Formula, Symmetry, System, Method, Remark, Result
Ti4TaCu3, P4/mmm, -, WC, -, DOS near EF (about ±0.2 eV) 1.377 states/eV per atom
Ta2AuSi, P4/mmm, -, WC, -, DOS near EF (about ±0.2 eV) 0.528 states/eV per atom; average electron speed at the Fermi level 4.408 10⁵ m/s
LaPtCu2, R3m, -, HSEsol, -, DOS near EF (about ±0.2 eV) 0.334 states/eV per atom; average electron speed at the Fermi level 5.756 10⁵ m/s
BaCd3S4, P4/mmm, P = 2 GPa, DFT (PBEsol), -, DOS near EF (about ±0.2 eV) 0.202 states/eV per atom
Hf2NbAlC4, Pmmm, fixed Hf2ZrAlC4 cell, r2SCAN meta-GGA, -, DOS near EF (about ±0.2 eV) 0.130 states/eV per atom
Zr3Ti3Zn2Si, P-62m, -, mBEEF, doubtful: it relaxed to a cell whose proportions differ from the given one's by over 8%, DOS near EF (about ±0.2 eV) 1.374 states/eV per atom
TiNiSi, P-62m, -, r2SCAN meta-GGA, -, DOS near EF (about ±0.2 eV) 0.579 states/eV per atom
Ta2Mo3, R-3m, -, r²SCAN+SOC, -, DOS near EF (about ±0.2 eV) 0.442 states/eV per atom
InAl2P2Bi, P3m1, fixed InAl2P2Sb cell, HSE06 hybrid DFT, -, DOS near EF (about ±0.2 eV) 0.154 states/eV per atom
SrCuO2, Cmcm, sheared by +2.4% between the [010] and [001] axes, DFT (PBEsol), -, DOS near EF (about ±0.2 eV) 0.169 states/eV per atom; strain energy 1.865 meV atom⁻¹; stress in shear 1.774 GPa
TaZrC2, Pmmn, -, GAM, -, DOS near EF (about ±0.2 eV) 0.280 states/eV per atom
Ti4C5, I4/m, on the lattice of Ti4N5, HSE06 hybrid DFT, -, DOS near EF (about ±0.2 eV) 0.292 states/eV per atom